Computed values

Hf2NbRh6Zn3 (space group Immm)
functional: GGA-PBEsol
remark: without LO-TO splitting
highest Γ-point phonon frequency: 223 1/cm

ordered PbCdS1.5Te0.5 (space group #6)
functional: r²SCAN
remark: without LO-TO splitting
highest Γ-point phonon frequency: 287 1/cm

Ti2RhAl3 (space group #156)
functional: GGA-PBEsol
remark: without LO-TO splitting
highest Γ-point phonon frequency: 345 1/cm

Zn3WN4 (space group #121)
functional: GGA-PBEsol
remark: without LO-TO splitting
highest Γ-point phonon frequency: 873 1/cm

Ta2NbRu (space group #123)
functional: HSEsol+SOC
remark: without LO-TO splitting
highest Γ-point phonon frequency: 264 1/cm

GaCl2I (space group C2/m)
functional: optPBE-vdW
remark: without LO-TO splitting
highest Γ-point phonon frequency: 386 1/cm

Ti5WCu2 (space group #139)
functional: GGA-PBEsol
remark: without LO-TO splitting
highest Γ-point phonon frequency: 262 1/cm

AgCuF6 (space group #149)
functional: HSE
remark: without LO-TO splitting
highest Γ-point phonon frequency: 527 1/cm

ordered GaAs0.25Sb0.75 (space group #156), same cell size and shape as In4AsSb3
functional: r²SCAN
remark: without LO-TO splitting
highest Γ-point phonon frequency: 195 1/cm

InB4P3As2 (space group #44)
functional: PET-OMAD-S (machine-learned potential)
remark: without LO-TO splitting
highest Γ-point phonon frequency: 752 1/cm

ScTaO4 (space group #119), under uniaxial strain of -1.5% in the [001] direction
functional: GGA-PBEsol
remark: without LO-TO splitting
highest Γ-point phonon frequency: 683 1/cm

Mg3Cu2In (space group #123)
functional: HSE
remark: without LO-TO splitting
highest Γ-point phonon frequency: 249 1/cm